Computed values

We ran r2SCAN meta-GGA on PdV$_3$C (#12) and found that its resistivity × MFP, worst axis is 30.8 ×10⁻¹⁶ Ω m².